Computed values

| crystal | symmetry | system | theory | result |
|---|---|---|---|---|
| HfIr4Al3 | P4/mmm | neutral Ir vacancy, 32-atom cell | rev-vdW-DF2 | DOS within ~0.4 eV of EF 0.300 states/eV per atom |
| La2Pt3AgGe4 | C222 | Sb substituting for Ge (site 3 of 3), 1 in 12 | optB88-vdW | DOS within ~0.4 eV of EF 0.425 states/eV per atom |
| tetragonal Co2FeScC | P4/mmm | neutral C vacancy defect, 30-atom supercell | LDA | DOS within ~0.4 eV of EF 0.880 states/eV per atom; spin polarization near the Fermi level -39.58 %; net spin magnetisation per cell 9.992 μB; largest single-site spin moment (m_max) 1.904 μB |
| tetragonal AlTa4Si | P4/mcc | substitutional W on the Ta site, 1-in-16 replacement | r²SCAN+D3(BJ)-ATM | DOS within ~0.4 eV of EF 0.556 states/eV per atom |
| orthorhombic Al4Ni2MoTi | Pmm2 | neutral Al vacancy defect (next to 6 Al, 2 Mo, 2 Ni and 2 Ti), 32-atom supercell | HSE06 | DOS within ~0.4 eV of EF 0.450 states/eV per atom |
| tetragonal Al4In3AuBa2 | P-4m2 | neutral Ba vacancy defect, 30-atom supercell | PBEsol | DOS within ~0.4 eV of EF 0.404 states/eV per atom |
| Mg2La3Ga9 | C2/m | - | r2SCAN | DOS within ~0.4 eV of EF 0.345 states/eV per atom |
| tetragonal BiIn2Ag9 | P4/mmm | neutral In vacancy defect, 24-atom supercell | mBEEF | DOS within ~0.4 eV of EF 0.292 states/eV per atom |
| trigonal Zr3HfSb2P2 | P3m1 | neutral Zr vacancy defect (site 1 of 3), 32-atom supercell | r2SCAN | DOS within ~0.4 eV of EF 0.428 states/eV per atom |
| tetragonal Zn4LaMg2 | I4/mmm | neutral La vacancy defect, 28-atom supercell | r2SCAN | DOS within ~0.4 eV of EF 0.311 states/eV per atom |
| Pt5Ag6 | Cm | Au substituting for Pt (next to 8 Ag and 4 Pt), 1 in 15 | HSE12s | DOS within ~0.4 eV of EF 0.339 states/eV per atom |
| monoclinic Nb4TaSe2S2 | C2/m | substitutional P on the S site, 1-in-6 replacement | r2SCAN | DOS within ~0.4 eV of EF 0.481 states/eV per atom |